Computed values

1. elementary step Mo(CO)3* + * → Mo(CO)2* + CO* on Mo(111): harmonic transition-state theory on optB88-vdW//rev-vdW-DF2 (remark: the same calculation in rev-vdW-DF2 missed its lab check on barriers) log10(k_1/s⁻¹), forward step, T = 200 °C 8.3, log10(k_1/s⁻¹), forward step, T = 300 °C 8.7, log10(k_1/s⁻¹), forward step, T = 400 °C 9.0, log10 of the reverse rate coefficient in s⁻¹ per surface site at 300 °C, for unit coverages of the reacting species 11.0
2. decomposition of surface-bound CHCHCCHC to surface-bound CCHCCHC and hydrogen adatom on Rh(111): harmonic transition-state theory on rev-vdW-DF2 (remark: this method missed its lab check on barriers) log10(k_1/s⁻¹), forward step, T = 200 °C 6.5, log10(k_1/s⁻¹), forward step, T = 300 °C 7.7, log10(k_1/s⁻¹), forward step, T = 400 °C 8.5, log10 of the reverse rate coefficient in s⁻¹ per surface site at 300 °C, for unit coverages of the reacting species 9.1
3. decomposition of surface-bound HCO to surface-bound CH and oxygen adatom on Ru(10-11): harmonic transition-state theory on rev-vdW-DF2 (remark: this method missed its lab check on barriers) log10(k_1/s⁻¹), forward step, T = 200 °C 7.3, log10(k_1/s⁻¹), forward step, T = 300 °C 8.3, log10(k_1/s⁻¹), forward step, T = 400 °C 9.1, log10 of the reverse rate coefficient in s⁻¹ per surface site at 300 °C, for unit coverages of the reacting species -3.7
4. decomposition of surface-bound CF3C(O)O to surface-bound CF3CO and oxygen adatom on Ir(211): harmonic transition-state theory on RPBE//rev-vdW-DF2 log10(k_1/s⁻¹), forward step, T = 200 °C -3.1, log10(k_1/s⁻¹), forward step, T = 300 °C -0.4, log10(k_1/s⁻¹), forward step, T = 400 °C 1.5, log10 of the reverse rate coefficient in s⁻¹ per surface site at 300 °C, for unit coverages of the reacting species -1.1